{"formula": "diarsenic triselenide (As2Se3)", "sg": "#12", "case": "Si on the As site, Wyckoff letter i, multiplicity 4, bonded to 6 Se, mean bond length 2.68 Å", "xc": "r2SCAN+rVV10", "r_min(Si–Se), charge state q = +1 [Å]": 2.42, "Si dopant offset from the lattice site at q = +1 [Å]": 0.07}
{"formula": "cristobalite-like germanium(IV) selenide", "sg": "#122", "case": "Si on the Se site", "xc": "r2SCAN+rVV10", "r_min(Si–Se), charge state q = +2 [Å]": 2.45, "Si dopant offset from the lattice site at q = +2 [Å]": 2.08, "r_min(Si–Ge), charge state q = +1 [Å]": 2.48, "Si dopant offset from the lattice site at q = +1 [Å]": 0.59, "r_min(Si–Ge), charge state q = 0 [Å]": 2.47, "Si dopant offset from the lattice site at q = 0 [Å]": 0.79}
{"formula": "cadmoselite (cadmium(II) selenide)", "case": "Si on the Se site", "xc": "r2SCAN+rVV10", "r_min(Si–Se), charge state q = +4 [Å]": 2.49, "Si dopant offset from the lattice site at q = +4 [Å]": 3.21, "r_min(Si–Se), charge state q = +3 [Å]": 2.35, "Si dopant offset from the lattice site at q = +3 [Å]": 2.06, "r_min(Si–Se), charge state q = +2 [Å]": 2.41, "Si dopant offset from the lattice site at q = +2 [Å]": 1.92}